First-principles data

Si₃N₄, N primary knock-on atom (PKA), β-Si₃N₄, 182-atom supercell, T = 0 K, site not on a 3-fold axis, coordinated by 3 Si, initial velocity along [0.21 -0.78 0.57 1], 27° from the vector to a bonded atom, Si lying 1.5 Å along and 0.8 Å off the recoil line by r2SCAN molecular dynamics → peak kinetic energy of the most energetic secondary recoil for a primary recoil of 11.9 eV 3.3 eV, peak kinetic energy of the most energetic secondary recoil for a primary recoil of 14.3 eV 4.1 eV, peak kinetic energy of the most energetic secondary recoil for a primary recoil of 17.2 eV 4.9 eV, peak kinetic energy of the most energetic secondary recoil for a primary recoil of 20.6 eV 5.9 eV, peak kinetic energy of the most energetic secondary recoil for a primary recoil of 22.6 eV 6.4 eV, peak kinetic energy of the most energetic secondary recoil for a primary recoil of 24.8 eV 7.0 eV
Al₂O₃, O primary knock-on atom (PKA), corundum-type, 190-atom simulation cell at 0 K, primary knock-on atom bonded to 4 Al, launched ~3° off [0001] and 49° off the vector to a bonded neighbour, aimed to miss the O atom 4.3 Å ahead by 0.3 Å by r2SCAN molecular dynamics → peak kinetic energy of the most energetic secondary recoil for a primary recoil of 32.6 eV 3.2 eV, peak kinetic energy of the most energetic secondary recoil for a primary recoil of 35.7 eV 4.0 eV
Si in Fd-3m, recoiling Si atom, bonded to 4 Si, 144-atom cell at 0 K, kicked along [-1 -0.48 0.9], 16° from pointing at a bonded neighbour, on a line that passes 0.7 Å from the Si atom 2.3 Å ahead by r2SCAN molecular dynamics → peak kinetic energy of the most energetic secondary recoil for a primary recoil of 6.91 eV 3.6 eV, peak kinetic energy of the most energetic secondary recoil for a primary recoil of 8.29 eV 4.5 eV, peak kinetic energy of the most energetic secondary recoil for a primary recoil of 9.95 eV 5.4 eV, peak kinetic energy of the most energetic secondary recoil for a primary recoil of 11.9 eV 6.7 eV, peak kinetic energy of the most energetic secondary recoil for a primary recoil of 13.1 eV 7.4 eV, peak kinetic energy of the most energetic secondary recoil for a primary recoil of 14.3 eV 8.2 eV